First-principles data

harmonic transition-state theory on rev-vdW-DF2 run on Al(CH3)ClI* → AlClI* + CH3* on aluminum-terminated D0₂₃-phase ZrAl3(110) (remark: this method missed its lab check on barriers) finished: log10 of the forward rate constant in s⁻¹ (200 °C) = 9.7, log10 of the forward rate constant in s⁻¹ (300 °C) = 10.2, log10 of the forward rate constant in s⁻¹ (400 °C) = 10.5, log10 of the backward rate constant in s⁻¹ (300 °C, per site at unit coverages) = 11.5, log10 of the reaction probability per collision from the gas (300 °C) = 0.0
r2SCAN run on wurtzite ZnO alloyed with Be at 8.33% of the cation sites, (0001) film at 0% biaxial strain, one quasi-random Zn44Be4O48 cell, lowest unconstrained path found for polarization reversal in 48 formula units (remark: not checked against measurements) finished: switching barrier = 58.1 meV per formula unit